Q: What does HSE06 + SOC give for the germanium–Ga0.9375Al0.0625As heterointerface, (110) orientation, at the in-plane lattice constant of GaAs?
A: The hole barrier from the first layer into the second is 0.628 eV, the computed first layer's gap is 0.711 eV and the computed second layer's gap is 1.377 eV.

Task: estimate the a dielectric-dependent hybrid + SOC result for the Na0.5K0.5NbO3–PbGe0.25Ti0.75O3 heterointerface, (001) orientation, at the in-plane lattice constant of PbGe0.25Ti0.75O3.
Answer: hole barrier from the first layer into the second -0.980 eV, computed first layer's gap 3.105 eV and computed second layer's gap 2.546 eV

Task: estimate the HSE06 + SOC result for the Zn0.4375Cd0.5625S0.5625Te0.4375–GaAs0.4375P0.1875Sb0.375 heterointerface, (110) orientation, at the in-plane lattice constant of InP.
Answer: hole barrier from the first layer into the second -0.848 eV, computed first layer's gap 1.529 eV and computed second layer's gap 0.652 eV

Q: What does a dielectric-dependent hybrid + SOC give for the lanthanum scandate–Pb0.5Ca0.5HfO3 heterointerface, (001) orientation, at the in-plane lattice constant of LaScO3?
A: The hole barrier from the first layer into the second is -1.025 eV, the computed first layer's gap is 6.168 eV and the computed second layer's gap is 4.388 eV.

Q: What does a dielectric-dependent hybrid + SOC give for the β-Ga1.75In0.25O3–β-Ga2O3 heterointerface, (010) orientation, at the in-plane lattice constant of β-AlIn0.5Ga0.5O3 (remark: this method failed a lab check: barrier for holes)?
A: The hole barrier from the first layer into the second is -0.046 eV.

Q: What does a dielectric-dependent hybrid + SOC give for the BaTi0.5Sn0.5O3–lanthanum scandate heterointerface, (001) orientation, at the in-plane lattice constant of BaTi0.5Sn0.5O3?
A: The hole barrier from the first layer into the second is -0.196 eV, the computed first layer's gap is 4.799 eV and the computed second layer's gap is 6.160 eV.

Task: estimate the a dielectric-dependent hybrid + SOC result for the Pb0.5Sr0.5HfO3–PbTi0.25Hf0.75O3 heterointerface, (001) orientation, at the in-plane lattice constant of PbTi0.25Hf0.75O3.
Answer: hole barrier from the first layer into the second 0.032 eV, computed first layer's gap 4.199 eV and computed second layer's gap 3.374 eV

Task: estimate the a dielectric-dependent hybrid + SOC result for the Pb0.5Sr0.5SnO3–strontium zirconate heterointerface, (001) orientation, at the in-plane lattice constant of SrZrO3.
Answer: hole barrier from the first layer into the second 0.883 eV, computed first layer's gap 3.164 eV and computed second layer's gap 5.925 eV

Q: What does HSE06 + SOC give for ZnS0.75Se0.25/GaAs0.25P0.75 on AlP(110)?
A: The hole barrier from the first layer into the second is -1.048 eV, the computed first layer's gap is 2.970 eV and the computed second layer's gap is 2.036 eV.

Task: estimate the a dielectric-dependent hybrid + SOC result for the strontium hafnate–bismuth scandate heterointerface, (001) orientation, at the in-plane lattice constant of KNbO3.
Answer: hole barrier from the first layer into the second -1.336 eV, computed first layer's gap 6.318 eV and computed second layer's gap 3.518 eV

Task: estimate the a dielectric-dependent hybrid + SOC result for the potassium niobate–lanthanum scandate heterointerface, (001) orientation, at the in-plane lattice constant of LaAl0.5Y0.5O3.
Answer: hole barrier from the first layer into the second 0.173 eV, computed first layer's gap 2.857 eV and computed second layer's gap 6.184 eV

Task: estimate the a dielectric-dependent hybrid + SOC result for KTaO3/BiAl0.25Sc0.75O3 on KTaO3(001).
Answer: hole barrier from the first layer into the second -1.000 eV, computed first layer's gap 3.775 eV and computed second layer's gap 3.260 eV

Task: estimate the a dielectric-dependent hybrid + SOC result for the potassium niobate–strontium zirconate heterointerface, (001) orientation, at the in-plane lattice constant of SrZrO3.
Answer: hole barrier from the first layer into the second 0.808 eV, computed first layer's gap 2.672 eV and computed second layer's gap 5.925 eV

Task: estimate the HSE06 + SOC result for the gallium arsenide–Mg0.6875Hg0.3125S heterointerface, (110) orientation, at the in-plane lattice constant of GaAs.
Answer: hole barrier from the first layer into the second 1.595 eV, computed first layer's gap 1.304 eV and computed second layer's gap 2.590 eV

Q: What does a dielectric-dependent hybrid + SOC give for the barium titanate–strontium titanate heterointerface, (001) orientation, at the in-plane lattice constant of SrTiO3?
A: The hole barrier from the first layer into the second is 0.069 eV, the computed first layer's gap is 3.203 eV and the computed second layer's gap is 3.447 eV.
As measured, the interface of SrTiO3 with BaTiO3 has a valence band offset of 0 eV (in size).

Task: estimate the a dielectric-dependent hybrid + SOC result for the K0.5Ag0.5Ta0.5Nb0.5O3–lanthanum gallate heterointerface, (001) orientation, at the in-plane lattice constant of K0.5Ag0.5Ta0.5Nb0.5O3.
Answer: hole barrier from the first layer into the second 0.335 eV, computed first layer's gap 3.114 eV and computed second layer's gap 5.561 eV

Q: What does a dielectric-dependent hybrid + SOC give for the β-Al0.5In0.25Ga1.25O3–β-Ga1.25Al0.75O3 heterointerface, (010) orientation, at the in-plane lattice constant of β-Ga1.25Al0.75O3 (remark: this method failed a lab check: barrier for holes)?
A: The hole barrier from the first layer into the second is 0.111 eV.

Task: estimate the a dielectric-dependent hybrid + SOC result for KTaO3/Ba0.5Pb0.5Hf0.75Ti0.25O3 on Ba0.5Pb0.5Hf0.75Ti0.25O3(001).
Answer: hole barrier from the first layer into the second -0.383 eV, computed first layer's gap 3.545 eV and computed second layer's gap 3.719 eV

Q: What does a dielectric-dependent hybrid + SOC give for the strontium titanate–potassium tantalate heterointerface, (001) orientation, at the in-plane lattice constant of Sr0.5Pb0.5TiO3?
A: The hole barrier from the first layer into the second is 0.482 eV, the computed first layer's gap is 3.439 eV and the computed second layer's gap is 3.836 eV.

Q: What does a dielectric-dependent hybrid + SOC give for the CaSn0.25Zr0.75O3–strontium hafnate heterointerface, (001) orientation, at the in-plane lattice constant of CaSn0.25Zr0.75O3?
A: The hole barrier from the first layer into the second is -0.051 eV, the computed first layer's gap is 6.486 eV and the computed second layer's gap is 6.318 eV.

Task: estimate the HSE06 + SOC result for the Mg0.0625Cd0.0625Zn0.875O–zinc oxide heterointerface, (0001) orientation, at the in-plane lattice constant of ZnO (remark: this method failed a lab check: barrier for holes).
Answer: hole barrier from the first layer into the second -0.021 eV

Q: What does a dielectric-dependent hybrid + SOC give for the KNb0.5Ta0.5O3–calcium stannate heterointerface, (001) orientation, at the in-plane lattice constant of KNb0.5Ta0.5O3?
A: The hole barrier from the first layer into the second is 0.729 eV, the computed first layer's gap is 3.288 eV and the computed second layer's gap is 4.816 eV.

Task: estimate the a dielectric-dependent hybrid + SOC result for the β-Ga1.75Al0.25O3–β-Ga0.75Al1.25O3 heterointerface, (−201) orientation, at the in-plane lattice constant of β-Ga0.75Al1.25O3 (remark: this method failed a lab check: barrier for holes).
Answer: hole barrier from the first layer into the second 0.288 eV

Q: What does a dielectric-dependent hybrid + SOC give for the CaSn0.75Zr0.25O3–potassium tantalate heterointerface, (001) orientation, at the in-plane lattice constant of KTaO3?
A: The hole barrier from the first layer into the second is -0.558 eV, the computed first layer's gap is 5.676 eV and the computed second layer's gap is 3.775 eV.